First-principles data

orthorhombic Nb-Ta-Mo compound Nb₂TaMo [Pmmm] (using the Nb₂WMo cell parameters) was studied in DFT-LDA, where its average DOS within approximately ±0.2 eV of the Fermi level equals 1.043 states/eV per atom and its mean Fermi velocity ⟨v_F⟩ equals 5.752 10⁵ m/s.
Within GFN1-xTB (tight binding), rhombohedral Ga1 In4 P4 Sb1 [R3m] (remark: without LO-TO splitting) is found to have a highest Γ-point phonon frequency of 359 cm^-1.
Within MACE-MPA-0 (machine-learned potential), tetragonal lanthanum indium oxide (La₃InO) [P4/mmm] is found to have a B_0 of 57 GPa.
Within HSE06 hybrid DFT, Mg2YSi2 [P4/mmm] (+1.6% biaxial strain in the (001) plane) is found to have a min. optical phonon freq. at Γ (imag. as negative) of 135.7 cm^-1.
tetragonal potassium calcium bismuth arsenide (K₂Ca₂BiAs) [P4mm] was studied in SevenNet-0 (machine-learned potential), where its min. optical phonon freq. at Γ (imag. as negative) equals 43.47 cm^-1.
Within TPSS, tetragonal yttrium zirconium arsenide (Y₂ZrAs₃) [I4/mmm] is found to have an average DOS within approximately ±0.2 eV of the Fermi level of 0.290 states/eV per atom.
tetragonal Ba-Ca compound BaCa [P4/mmm] was studied in HSE06 hybrid DFT, where its theoretical band-gap energy equals 0.00 eV.
SnBr2I2 [C2/c] (at 1.5 GPa) was studied in PBEsol+D3(BJ), where its volume equals 32.6 Å³ per atom.